Simulation summary

Ti3GeN2 in P63/mmc, neutral Ti vacancy (6-fold site), 48-atom cell, from the pure elements / r2SCAN / formation enthalpy 3.51 eV
intermetallic Au<sub>5</sub>Ag<sub>4</sub>Zn<sub>4</sub> in P-1, triclinic, point defect V<sub>Zn</sub><sup>0</sup>, supercell size: 26 atoms, reference: pure elements / HSE06 (remark: doubtful: it includes the strain energy of another functional's geometry) / formation enthalpy 0.82 eV
Mn<sub>6</sub>BGe<sub>2</sub> in P31m, trigonal, point defect Mn<sub>Ge</sub><sup>0</sup>, supercell size: 27 atoms, reference: pure elements / PET-OMat-S (machine-learned potential) / formation enthalpy 1.10 eV
intermetallic Fe<sub>2</sub>CoNi<sub>3</sub> in Cmmm, orthorhombic, point defect C<sub>i</sub><sup>0</sup>, supercell size: 36 atoms, reference: pure elements / HSE06 (remark: doubtful: it includes the strain energy of another functional's geometry) / formation enthalpy 2.20 eV
Ti4Zr2C5 in R-3m, neutral C vacancy (5-fold site), 33-atom cell, from the pure elements / PET-MAD-S 1.6 (machine-learned potential) / formation enthalpy 2.19 eV
CdZn<sub>5</sub>S<sub>3</sub>Se<sub>3</sub> in R3, rhombohedral, point defect V<sub>S</sub><sup>0</sup> (site 1 of 3), supercell size: 24 atoms, reference: pure elements / PBEsol / formation enthalpy 3.68 eV
In<sub>5</sub>NAs<sub>4</sub> in I-4, tetragonal, point defect As<sub>i</sub><sup>0</sup>, supercell size: 30 atoms, reference: pure elements / PET-OMat-S (machine-learned potential) / formation enthalpy 2.34 eV
Hf2GeSb in P63/mmc, neutral Sb-on-Ge antisite, 32-atom cell, from the pure elements / PET-OMat-S (machine-learned potential) / formation enthalpy 0.75 eV